Simulation summary

Q: What does r2SCAN meta-GGA give for Ti at the [001] Σ13 (510) symmetric tilt grain boundary in fcc Cu (substituting on the most open Cu site, one solute atom per 0.98 nm²) (remark: this method missed its lab check)?
A: The solute binding energy relative to a substitutional site in bulk Cu, negative if bound is -0.86 eV.